r²SCAN+D3(BJ) gives a 2D form of Sn2CaS5 (Pmmn) (3 layers) a mean nearest-neighbour distance of 2.427 Å, a thickness between the outermost atoms of 23.94 Å and an average layer-to-layer distance of 8.721 Å. r²SCAN+rVV10 gives a Hf atom occupying a Ta lattice site in TaBiSn2O6 (R3) (1 in 4) an a of 5.541 Å, a unit-cell parameter c of 19.55 Å, an avg. dopant–NN distance (6 neighbors) of 2.090 Å and a volume change per atom of -1.915 %. r²SCAN-L gives a neutral Se-site vacancy (site 5 of 8) in MoWNb2Se8 (P1) (24-atom cell) (remark: doubtful: the cells may differ in a second way, such as a distortion that only some of them made, so their differences needn't come from the stated change) a mean density of states in a window of roughly ±0.4 eV centred on EF of 0.372 states/eV per atom. rev-vdW-DF2 predicts that Cd2Ba2P2BrCl (Pm) has a calculated Eg of 1.2 eV. r²SCAN gives the (001) surface of ZrZn2F8 (C2/m) (12.8 Å film) a surface energy γ of 0.2 J m-2. HSE predicts that a N atom occupying an O lattice site (site 4 of 4) in RuBaO4 (P21/c) (1 in 16) has an a of 7.298 Å, a unit cell dimension b of 7.853 Å, a unit-cell parameter c of 9.199 Å, a mean shortest interatomic distance from the doping site of 1.639 Å and a volume change per atom of 0.400 %. DD-RSH-CAM predicts that Na2H4AlO4Cl (P4/nmm) has a calculated largest Eg near the Fermi energy of 9.575 eV and a calculated E_gap (HOMO-LUMO) of 9.575 eV. r²SCAN gives Ni2Co3Rh (P3m1) a mean atomic volume of 11 Å³/atom.